We ran PET-OMat-S (machine-learned potential) on Sn3PbSSe2Te [Pmm2, no. 25] (remark: doubtful: the cell and its end members may not have kept one structure) and found that its energy of mixing from Pb4SSe2Te and Sn4SSe2Te in the Pmm2 structure is -1.014 meV/atom.

We ran r²SCAN on Sn2Pb2SSe2Te [Pmm2] (remark: doubtful: the cell and its end members may not have kept one structure) and found that its energy of mixing from Pb4SSe2Te and Sn4SSe2Te in the Pmm2 structure is 3.082 meV/atom.